When Ta at an Mo site in a-MoN (averaged over the different sites) is calculated with RPBE on r2SCAN geometries (remark: not checked against measurements; a learned potential made the glass; only 2 sites gave a value; sites were chosen for an easy hop of the host's atom), the energy gained on bringing a Mo vacancy from far away to a neighbouring site is 0.22 eV and the relative activation energy for vacancy hopping vs Mo (barrier difference less binding) is -0.51 eV.